DFT results

Bi₄GeTe₇ [P3̄m1] | r2SCAN | electronic permittivity: 27.22
Zn₃MgO₄ [Cm] | r2SCANh | electronic permittivity: 3.56 | lowest optical vibration at Γ: 105 cm⁻¹ | highest vibration at Γ, with the longitudinal shift: 645 cm⁻¹
TaCuO₃ [R3̄c] | HSE06 | electronic permittivity: 5.89 | lowest optical vibration at Γ: 48 cm⁻¹ | highest vibration at Γ, with the longitudinal shift: 893 cm⁻¹
orthorhombic calcium titanium trioxide | HSE06 | electronic permittivity: 5.03 | lowest optical vibration at Γ: -61 cm⁻¹ | highest vibration at Γ, with the longitudinal shift: 834 cm⁻¹; vs observed: electronic permittivity = 6.3 (perovskite)
Rb₂Ti₄O₉ (rubidium tetratitanate) [C2/m] | r2SCANh | electronic permittivity: 3.89 | lowest optical vibration at Γ: 59 cm⁻¹ | highest vibration at Γ, with the longitudinal shift: 964 cm⁻¹
CaTa₂O₆ (calcium metatantalate) [Pnma] | HSE06 | electronic permittivity: 4.24 | lowest optical vibration at Γ: 48 cm⁻¹ | highest vibration at Γ, with the longitudinal shift: 922 cm⁻¹
Ca2HfO4 [Pbam] | r2SCAN | electronic permittivity: 3.74 | lowest optical vibration at Γ: 77 cm⁻¹ | highest vibration at Γ, with the longitudinal shift: 665 cm⁻¹ | lowest polar vibration: 90 cm⁻¹ | static birefringence: 1.28
zincblende cadmium(II) telluride | r2SCAN | electronic permittivity: 7.49; vs observed: electronic permittivity = 7.2 (zincblende, 300 K)
Ba2AlV2F11 [P32] | HSE06, on the structure from r2SCAN+U | electronic permittivity: 2.31
CrScTeO₆ [P3̄1c] | HSE06, on the structure from r2SCAN | electronic permittivity: 4.10
Ca₃Ge₂P₄ [P2₁/c] | r2SCAN | electronic permittivity: 9.26
X2-scandium monosilicate | PBE0 | electronic permittivity: 3.37 | lowest optical vibration at Γ: 122 cm⁻¹ | highest vibration at Γ, with the longitudinal shift: 1057 cm⁻¹
Sr₁₂Al₁₄O₃₃ (S12A7) [I4̄] | PBE0 | electronic permittivity: 2.59 | lowest optical vibration at Γ: -32 cm⁻¹ | highest vibration at Γ, with the longitudinal shift: 916 cm⁻¹
Ta2O5 [Pmmn] | r2SCANh | electronic permittivity: 4.43 | lowest optical vibration at Γ: 28 cm⁻¹ | highest vibration at Γ, with the longitudinal shift: 1021 cm⁻¹; vs observed: Ta2O5 (phase not stated): electronic permittivity = 4.84 (from refractive index squared)
Sn₂AgNa₃O₆ [C2/m] | r2SCANh | electronic permittivity: 3.58 | lowest optical vibration at Γ: 59 cm⁻¹ | highest vibration at Γ, with the longitudinal shift: 607 cm⁻¹
brannerite-type magnesium metavanadate [C2/m] | r2SCAN | electronic permittivity: 4.67 | lowest optical vibration at Γ: 158 cm⁻¹ | highest vibration at Γ, with the longitudinal shift: 1014 cm⁻¹